| crystal | case | method | remark | ¹⁷O quadrupole coupling C_Q (eQV_zz/h) [MHz] |
|---|---|---|---|---|
| amorphous form of InGaZnO<sub>4</sub> | O atom (bonded to 2 Ga and 1 Zn at 1.82 to 1.98 Å), defect-free, quenched sample 2 | LAK on r2SCAN geometries | such values missed their lab check; a learned potential made the glass | 4.36 |